DFT results

Task: estimate the PBEsol result for Hf substituting for Ni (site 1 of 2) in SrNi4O8 (R-3m) (1 in 8).
Answer: density of states within about 0.4 eV of the Fermi level 0.486 states/eV per atom, spin polarisation near the Fermi level 45.21 %, net spin moment of the cell 3.916 μB and largest spin moment on one atom 0.731 μB

Task: estimate the r2SCAN result for intermetallic Pd2PtAl (P4/mmm, No. 123).
Answer: density of states within about 0.4 eV of the Fermi level 0.699 states/eV per atom, shear modulus (Hill average) 67.16 GPa, Young's modulus (Hill average) 181.6 GPa, energy of mixing from Pt3Al and Pd3Al in the Pm-3m structure -4.906 meV/atom, Poisson's ratio (Hill average) 0.352 and longitudinal speed of sound in a polycrystal 4.874 km/s

Task: estimate the r2SCAN result for an In-on-Si substitution (next to 8 Mn and 6 Si) in Mn3Si4 (manganese silicide) (I4/mmm, No. 139) (1 in every 20 substituted) (remark: doubtful: the cells may be in different spin or electronic states, so their differences needn't come from the stated change).
Answer: density of states within about 0.4 eV of the Fermi level 0.284 states/eV per atom, spin polarisation near the Fermi level -32.58 %, net spin moment of the cell 5.153 μB and largest spin moment on one atom 1.725 μB

Q: What does mBEEF give for Y2TaPt4Ge3 (yttrium tantalum platinum germanide) (C222, No. 21)?
A: The density of states within about 0.4 eV of the Fermi level is 0.533 states/eV per atom.

Q: What does PBEsol give for a neutral Pd vacancy (next to 4 Ag, 4 Pd and 4 Ti) in intermetallic Ti2Pd3Ag (P4/mmm, No. 123) (24-atom host supercell)?
A: The density of states within about 0.4 eV of the Fermi level is 0.987 states/eV per atom.

Q: What does PBEsol give for HfW11Mo9C21 (hafnium tungsten molybdenum carbide) (P31m, No. 157)?
A: The density of states within about 0.4 eV of the Fermi level is 0.247 states/eV per atom.

Task: estimate the OFR2 result for V substituting for Zr in Zr2FePd9 (P4/mmm) (1 in 4).
Answer: density of states within about 0.4 eV of the Fermi level 0.571 states/eV per atom, spin polarisation near the Fermi level -3.73 %, net spin moment of the cell 9.906 μB and largest spin moment on one atom 3.421 μB

Task: estimate the vdW-DF2 result for Ir3S8 (iridium sulfide) (R-3, No. 148).
Answer: density of states within about 0.4 eV of the Fermi level 0.296 states/eV per atom

Q: What does r2SCAN give for a neutral Cr vacancy in intermetallic CrCo7 (Fm-3m, No. 225) (32-atom host supercell)?
A: The density of states within about 0.4 eV of the Fermi level is 0.877 states/eV per atom, the spin polarisation near the Fermi level is -33.58 % and the largest spin moment on one atom is 1.958 μB.

Q: What does LDA give for a Pb-on-Al substitution in Ta4AlC3 MAX phase (x_Pb = 25%)?
A: The density of states within about 0.4 eV of the Fermi level is 0.316 states/eV per atom.

Task: estimate the HISS result for a neutral Zr vacancy in Zr2Fe3Ni (P63/mmc) (36-atom cell) (remark: doubtful: the run may have ended in a false, metastable or unconverged electronic or spin state).
Answer: density of states within about 0.4 eV of the Fermi level 0.478 states/eV per atom, spin polarisation near the Fermi level 10.41 %, net spin moment of the cell 4.372 μB and largest spin moment on one atom 3.120 μB

Task: estimate the GAM result for a Pd-on-Co substitution (next to 8 Co) in intermetallic Co3Ga (Fm-3m, No. 225) (1 in every 24 substituted).
Answer: density of states within about 0.4 eV of the Fermi level 1.196 states/eV per atom, spin polarisation near the Fermi level -70.46 %, net spin moment of the cell 35.56 μB and largest spin moment on one atom 1.959 μB